Calculations on the band of the Si-O stretch of OH bonded to Si (mixed with the motion of the slab's own bonds; one mode per cell) at the reacting site after the step O-H* + Ru(EtCp)(dmpd) → O-Ru(EtCp)* + Hdmpd (dmpd = 2,4-dimethylpentadienyl) on Q³ α-cristobalite SiO2(101) surface (4.9 SiOH nm⁻²) (1.6 nm² surface cell) with rev-vdW-DF2 (remark: such values missed their lab check in r2SCAN+rVV10; the product may have lower forms) yield a vibrational frequency in the harmonic approximation of 892 cm^-1. Calculations on the band of the scissor of NH2 bonded to two Si (one mode per cell) at the reacting site before the step N-MoF5* + N2H4 → N-MoF4(NHNH2)* + HF (earlier: MoF6 binds at N-H and loses F as HF; one surface proton had also moved) on β-Si3N4(0001) functionalized with NH2 at 6.0/nm² and NH at 6.0/nm² (1.5 nm² surface cell) with DFT (PBEsol) (remark: such values missed their lab check in r2SCAN+rVV10) yield a vibrational frequency in the harmonic approximation of 1530 cm^-1.